DFT results

Formula, Symmetry, Case, Method, ΔV/V_0 [%]
lead mercury selenide PbHgSe2, #187, pressurized to 2 GPa, PBE+D3(BJ), -5.868
ordered Si0.5Ge0.4Sn0.1, #160, pressurized to 2 GPa, DFT (r2SCAN), -2.387
scandium zinc tin oxide Sc2ZnSnO6, #187, pressurized to 2 GPa, DFT (PBEsol), -1.174
B2NP, #187, pressurized to 4.5 GPa, PBE+D3(BJ), -9.836
Mo3NbS7Se, #156, pressurized to 8 GPa, PBE+D3(BJ), -9.725
scandium yttrium aluminum oxide ScYAl2O6, #155, pressurized to 4.5 GPa, DFT (PBEsol), -2.084
WC-type NbN, P-6m2, at 8 GPa, DFT (PBEsol), -2.237
sodium lithium tantalum sulfide NaLiTa2S6, #155, pressurized to 20 GPa, DFT (PBEsol), -16.58